First-principles data

According to SCAN, Sc2Ge2SeS4 in P3m1 (remark: doubtful: it includes the strain energy of another functional's geometry) has a ΔE_mix vs. P-3m1 Sc2Ge2Se5 and P-3m1 Sc2Ge2S5 of 18.21 meV per atom.